Simulation summary

- Hf single atom on defective free-standing 1H-WSe2 monolayer with one missing W atom, in its adsorbed configuration, reached from the upper face: r2SCAN+rVV10 (remark: this method missed its lab check) height above the sheet's mid-plane 0.00 Å
- Ru(tmm)(CO)3 adsorbed on Ru(0001) precovered with 3.1 tmm per nm², 1.59 nm² cell, tmm: trimethylenemethane: RPBE//rev-vdW-DF2 (remark: a rough estimate, and no saddle; the path's top lies elsewhere) energy to press the molecule through the layer, relative to the gas 3.63 eV
- Ir(111) with adsorbed SO2 and no other surface species or termination layer, coverage 0.98 × 10¹⁴ cm⁻², molecular state: r2SCAN+rVV10 net Bader charge on the adsorbate -0.44 e, work function change on adsorption 0.52 eV
- gaseous Co(NO), name: nitrosylcobalt: ωB97M-V//ωB97X-D3(BJ) (remark: a ground state's spin is unsure; spin-contaminated; lacks the spin-orbit correction) ground-state spin multiplicity 1
- interfacial Al in the Ir(111)/Si3N4(0001) coincidence interface (beta polymorph of Si3N4), one solute atom per 1.60 nm², with Si3N4 strained 3.2% and 3.2% to fit a 25:3 surface-cell match at 30° rotation: GGA-PBEsol (remark: not checked against measurements; an idealized interface, with no sites tried inside the Si3N4) segregation energy from a substitutional site in bulk Ir (negative if bound) (most stable site) -0.66 eV
- H-terminated Si(111) (one H per surface Si atom), reaction Si-H* + BCl3 → Si-BCl2* + HCl (ligand exchange on a hydrogen-ended surface), A_cell = 1.15 nm²: transition-state theory on HSE06-D3(BJ)//r2SCAN+rVV10 with a ωB97M-V cluster correction (remark: not checked against measurements) log10 of the rate constant of crossing the barrier in s⁻¹ (from the adsorbed state, 300 °C) -3.7, log10 of the rate constant of crossing the barrier in s⁻¹ (from the adsorbed state, 400 °C) -1.3
- gaseous Pd(allyl)(OH), name: (allyl)(hydroxo)palladium: ωB97M-V without VV10//ωB97X-D3(BJ) dipole moment 4.33 D
- amorphous silicon oxycarbide with 9% C and no H (modelled as Si42C10O64), reaction Si-C + HF → Si-F + H-C of one molecule with one Si-C bond, at one 1.97 Å bond picked for a low transition state, with the attacked Si bonded to 2 O and 2 C, and the leaving C to 4 Si at angles of 84°, 104° and 129° to the bond: PBE0-D3(BJ) on r2SCAN+rVV10 geometries (remark: the glass is a bond-switching model) computed gap of the cell at Γ (before the molecule comes) 6.84 eV, computed gap of the cell at Γ (with the molecule beside it, before it reacts) 6.81 eV, computed gap of the cell at Γ (at the transition state) 6.79 eV, computed gap of the cell at Γ (in the product) 6.78 eV
- zinc-blende gallium phosphide, V_Ga–V_P complex, charge -3, spin 1/2, about Cs symmetry, nucleus: Ga with 3 P at 2.39 to 2.41 Å, with the most spin: HSE (remark: the isotropic part lacks core polarization) principal ⁶⁹Ga hyperfine value (smallest in size) 2310 MHz, principal ⁶⁹Ga hyperfine value (middle in size) 2311 MHz, principal ⁶⁹Ga hyperfine value (largest in size) 2530 MHz
- beta-silicon nitride, Mn_Si, charge -2, spin 5/2, about Cs symmetry, nucleus: Si with 4 N at 1.64 to 1.75 Å, 3.1 Å from the atom with the most spin: PBEsol on HSE06 geometries (remark: the isotropic part lacks core polarization) isotropic ²⁹Si hyperfine coupling a -3.50 MHz, axial ²⁹Si hyperfine coupling b (A∥ = a + 2b) -0.40 MHz
- MFM capacitor at V = 0 (film: Pca21 Hf0.5Zr0.5O2 (111), both electrodes: Ru (0001)), 6 cation planes thick, ordered alloy, hcp Ru strained to fit the film, abrupt single-domain model, polarization counted from cubic fluorite, with Si in place of all the outermost cations at its top interface, polarized away from the top interface, at the interface that the polarization points away from: r2SCAN+rVV10 (remark: not checked against measurements; the film became distorted at an interface; the film reconstructed here) areal density of contacts from the film's O to the electrode's Ru 8.8 per nm², shortest length of contacts from the film's O to the electrode's Ru 2.02 Å, mean length of contacts from the film's O to the electrode's Ru 2.11 Å, areal density of contacts from the film's Si to the electrode's Ru 6.6 per nm², shortest length of contacts from the film's Si to the electrode's Ru 2.44 Å, mean length of contacts from the film's Si to the electrode's Ru 2.70 Å
- hafnium silicon selenide (space group P4/nmm, #129), r2SCAN-relaxed structure: LAK + Boltzmann transport with a constant mean free path (remark: the same calculation in r2SCAN missed its lab check; so anisotropic that a polycrystal's value can lie far from the mean) apparent carrier density from the size of the mean Hall coefficient at 295 K 0.372 ×10²² cm⁻³, Hall mobility at 295 K per nm of mean free path 5.35 cm²/(V s)
- amorphous In-Ga-Zn oxide (In:Ga:Zn = 5:1:3), O atom (bonded to 4 Zn; 3.95 Å from the defect) at interstitial H (charge -1; as H on metal; nearest metals In at 1.8 Å, Zn at 1.9 Å, In at 2.7 Å, Zn at 2.8 Å and Zn at 3.6 Å): LAK on r2SCAN geometries (remark: such values missed their lab check; a learned potential made the glass; usually not the lowest form at this charge) quadrupole coupling C_Q of ¹⁷O 3.08 MHz
- reaction Al(iPr-amd)I2* → Al(iPr-amd)I* + I* on Al-terminated θ-CuAl2(001), iPr-amd: N,N'-diisopropylacetamidinate: r2SCAN+rVV10//rev-vdW-DF2 (remark: this method puts whole depositions too far uphill) reaction energy (each species adsorbed separately) -0.18 eV
- splitting of chemisorbed CH3O into adsorbed HCHO and a hydrogen adatom on Si-terminated NiSi2(111): optB88-vdW//rev-vdW-DF2 (remark: the same calculation in rev-vdW-DF2 missed its lab check; the barrier may be too low, as DFT didn't follow the whole path) activation barrier from the adsorbed reactant 1.82 eV
- wurtzite Al0.75Sc0.25N alloyed with Zn and Si at 8.33% and 8.33% of the cation sites, respectively, fully relaxed, one Al28Sc12Si4Zn4N48 SQS, uniform switching through the layered hexagonal (P6_3/mmc) structure: r²SCAN (remark: not checked against measurements) switching barrier 164.9 meV per formula unit, energy of the reversed state relative to the start, with the dopants left in place 9.6 meV per formula unit, spontaneous polarization (half the charge switched along c) 117.8 μC/cm²
- amorphous In2O3 (a-In2O3), O atom (bonded to 4 In at 2.15 to 2.42 Å), melt-quench model no. 4, without defects: r²SCAN (remark: such values missed their lab check; a learned potential made the glass) quadrupole coupling C_Q of ¹⁷O -2.25 MHz, field-gradient asymmetry η 0.28
- Si3N4/Al0.25Ga0.75N (polar faces), Al atom (bonded to 3 N at 1.92 to 1.93 Å; 0.0 Å from the defect's centre; 0.7 Å into the Al0.25Ga0.75N from the interface at the metal face (0001) of Al0.25Ga0.75N) at an Al dangling bond (backed by three N) (charge 0; spin moment 1 μB; 0.7 Å into the Al0.25Ga0.75N from the interface at the metal face (0001) of Al0.25Ga0.75N) in a stack: HSE06 ΔSCF (remark: atoms' shifts narrowly missed their lab check; one small model of the interface; the mean of any spin-split line; the frozen core made Al's shifts 12% off in test molecules) core-level Al 2p binding-energy shift (relative to the same atom without the defect) 0.14 eV
- non-crystalline Ga-Zn oxide of metal composition Ga:Zn = 2:1, Ga atom (bonded to 4 O; 2.42 Å from the defect) at an O vacancy (charge 0; the missing O was bonded to 3 Ga; nearest metals Ga at 1.6 Å, Ga at 1.7 Å, Ga at 2.4 Å, Ga at 2.8 Å and Zn at 3.1 Å): LAK on r2SCAN geometries (remark: such values missed their lab check; a learned potential made the glass; includes a lasting rearrangement of the glass) quadrupole coupling C_Q of ⁷¹Ga -17.4 MHz
- O vacancy with 2 added F atoms near the amorphous Al2O3/amorphous In3GaZn2O8 interface, at a depth of 0.6 Å in amorphous In3GaZn2O8 from interface 2: r²SCAN (remark: one site in one model; not checked against measurements) binding energy (positive if bound) relative to 2 free F atoms (charge 0 before and after) 10.96 eV
- 2D MoS2 (one monolayer thick) after swapping 5.7 S atoms per square nanometre for F, 1.40 nm² slab cell: r2SCAN+rVV10 (remark: a rebuilt layer, which a real surface needn't reach) shift of the vacuum level from the unmodified surface (against the potential deep in the slab) -0.22 eV
- single Cu atom on free-standing monolayer 1H-MoTe2 with one Te of the top layer substituted by O, in its adsorbed configuration, reached from the upper face: r2SCAN+rVV10 Bader charge of Cu 0.38 e, Hirshfeld moment of Cu 0.15 μB, net spin moment 1 μB, shortest Cu-O distance 1.98 Å, shortest Cu-Te distance 2.55 Å, shortest Cu-Mo distance 2.61 Å
- the aqueous cleavage of the Sn-O bond of Sn(OH)3-OSn(OH)3 (a cluster model of SnO2) by NH2OH (by its O), 3 further explicit waters, etchant at 1 mol/L, an alternative to the lowest path found, a path on which the metal first binds the new group: PBE0-D3(BJ)/SMD//B3LYP-D4 (remark: this method missed its lab check; the metal has fewer neighbors than in many solids, so may react far more easily than its film; the metal may hold too few waters; ωB97M-V's barriers on metals are below measured ones; forms with a further bridge, which can be much lower, were left out) Gibbs energy barrier at 25 °C (largest rise from the reactants or any minimum reached first) 57.4 kJ/mol
- molybdenum (space group Im-3m, #229), B_i: GGA-PBEsol (remark: not checked against measurements) formation energy relative to that of B's most stable site 0.00 eV